Computed values

## methyl-terminated amorphous SiO₂ with residual OH (2.8 Si-CH₃ and 1.4 OH per nm²), a model of SiOCH, 1,3-dimethylimidazol-2-ylidene adsorbed, surface cell area 1.45 nm², p = 10 Pa
transition-state theory on optB88-vdW//r2SCAN+rVV10 results
remark: not checked against measurements; one patch of a glass that a learned potential made; the slab may have a lower form
log10 of the fractional coverage of physisorbed or chemisorbed intact molecules in equilibrium with the gas at 250 °C, not counting reactions: -0.5